Computed values

- (111) SrTiO$_{3}$/CaHfO$_{3}$ perovskite SL, 1 and 1 cation planes in turn, stress-free, space group Pc, pseudocubic axes a ≤ b ≤ c: DFT-PBEsol (remark: the same calculation in r2SCAN+rVV10 missed its lab check; the cell is polar, so this may be a frozen ferroelectric's response; omits the quantum motion that keeps real SrTiO3 non-polar) soft-mode wavenumber along a 138 1/cm, soft-mode wavenumber along b 181 1/cm, frequency of the c-polarised soft phonon 181 1/cm, fractional soft-mode contribution to ε$_{ion}$ along a 0.30, ratio of the soft-mode dielectric strength to the ionic permittivity along b 0.27, soft-mode fraction of the ionic dielectric tensor component ε$_{ion}$,cc 0.27
- perovskite-type SrCeO$_{3}$, Pnma structure fully optimized at 0 GPa, pseudocubic axes chosen so that a ≤ b ≤ c: DFT (LDA) (remark: the same calculation in r2SCAN+rVV10 missed its lab check) soft-mode wavenumber along a 76 1/cm, soft-mode wavenumber along b 139 1/cm, frequency of the c-polarised soft phonon 139 1/cm, fractional soft-mode contribution to ε$_{ion}$ along a 0.41, ratio of the soft-mode dielectric strength to the ionic permittivity along b 0.11, soft-mode fraction of the ionic dielectric tensor component ε$_{ion}$,cc 0.11